Computed values

At the PBEsol+SOC level, FePd₂Cu in P4/mmm, No. 123 (-1.5% [001] uniaxial strain) shows an electronic DOS in a window of about ±0.2 eV centered on the Fermi energy of 0.726 states/eV per atom, a largest on-site spin moment of 3.033 Bohr magnetons and a largest single-atom μ_orb (magnitude) of 0.073 Bohr magnetons.
According to MS-B86bl, Mg2Pd3Zn in P4/mmm has an electronic DOS in a window of about ±0.2 eV centered on the Fermi energy of 0.266 states/eV per atom.
According to HSE06 hybrid DFT, BaNi₂P₄ in I4/mmm, No. 139 has an electronic DOS in a window of about ±0.2 eV centered on the Fermi energy of 0.283 states/eV per atom.
At the DFT (PBEsol) level, HfMo₅ in P4/mmm, No. 123 shows an electronic DOS in a window of about ±0.2 eV centered on the Fermi energy of 0.536 states/eV per atom, an isotropic shear modulus μ (Hill approximation) of 106.2 GPa, a polycrystalline Young's modulus (Hill) of 277.2 GPa, a C11 of 431.5 GPa, a C12 of 148.5 GPa and a C13 of 148.8 GPa.